DFT results

Crystal & Symmetry & Case & Method & Calculated band gap [eV] \\
\hline
Ba3SiO5 & I4/mcm & - & HSE & 5.0 \\
trigonal Au2Ca2PSb & P3m1 & - & vdW-DF-cx & 0.0 \\
Fr2KSbH2F4 & I4/mmm & - & HSE & 2.7 \\
tetragonal Al4AsP3 & P-4m2 & -0.8% uniaxial strain along [100] & HSE & 2.0 \\
cubic Co2FeSi & Fm-3m & -1.2% uniaxial strain along [001] & LDA & 0.0 \\
rhombohedral Al3Ga2N3P2 & R3m & - & GGA-PBEsol & 0.0 \\
NaAg4Br5 & I4/mmm & +1.6% biaxial strain in the (001) plane, other dimensions held & DD-RSH-CAM & 3.4 \\
tetragonal ILaO4Sb2 & P4/mmm & - & r²SCAN & 0.9 \\